Cu₉Pb₂O₈ in P1̄ was studied in r2SCAN+U+rVV10, where its formation energy equals -0.64 eV per atom.

Within r2SCAN+U+rVV10, Ni₂NdSbO₆ in P6₃/m is found to have a formation energy of -2.04 eV per atom.

Ni₂CdO₄ in I4₁/amd was studied in r2SCAN+U, where its formation energy equals -1.06 eV per atom.

ZrNi₃O₅ in P1̄ was studied in r2SCAN+U, where its formation energy equals -2.06 eV per atom.

Within r2SCAN+U+rVV10, GaRhO₅Se in P2₁2₁2₁ (nonmagnetic calculation) is found to have a formation energy of -1.28 eV per atom.

Within DFT (r2SCAN), Ga₂TaGe₂ in Pn3̄m is found to have a formation energy of -0.01 eV per atom.

Within r2SCAN+rVV10, TiHfSbSe₆ in C2/m is found to have a formation energy of -0.98 eV per atom.

Within r2SCAN+rVV10, Fe2Ga2Te5 in P2 is found to have a formation energy of -0.24 eV per atom.

Within r2SCAN+rVV10, Bi₂Ag₂O₃ in P1̄ is found to have a formation energy of -0.89 eV per atom.

Within r2SCAN+rVV10, Cd₄Hg₃Te₆I₂ in Cm is found to have a formation energy of -0.37 eV per atom.

Within DFT (r2SCAN), Y₅B in P6₃/mmc is found to have a formation energy of 0.10 eV per atom.

Within DFT (r2SCAN), IrBa₃O₅ in P4bm is found to have a formation energy of -2.29 eV per atom.

Within DFT (r2SCAN), CeSi2O6 in P-31m is found to have a formation energy of -3.14 eV per atom.

Within r2SCAN+rVV10, CrTa18Nb4WS16 in Pm is found to have a formation energy of -0.85 eV per atom.

Within r2SCAN+rVV10, Ca2SnS4 in Fdd2 is found to have a formation energy of -1.39 eV per atom.

Within r2SCAN+rVV10, Sc₂BiF₃ in P1̄ is found to have a formation energy of -3.08 eV per atom.

WV₂O₆ in P4₂/mnm was studied in r2SCAN+U, where its formation energy equals -2.42 eV per atom.

Within DFT (r2SCAN), ScSi₃N₅ in Pnma is found to have a formation energy of -1.40 eV per atom.

Ga₅Ge₂ in Cm was studied in DFT (r2SCAN), where its formation energy equals 0.01 eV per atom.

ordered Cs₀.₂₅K₀.₅Na₀.₂₅Ge₀.₅Si₀.₅ in Pnma was studied in DFT (r2SCAN), where its formation energy equals -0.21 eV per atom.

ScGe₃As₅ in R3m was studied in r2SCAN+rVV10, where its formation energy equals -0.31 eV per atom.

Within r2SCAN+U, WNiCu₂O₅ in P1̄ is found to have a formation energy of -1.42 eV per atom.

V₂NiO₅ in P1̄ was studied in r2SCAN+U, where its formation energy equals -2.15 eV per atom.

TiMnN₂ in P2/c was studied in SCAN, where its formation energy equals -1.18 eV per atom.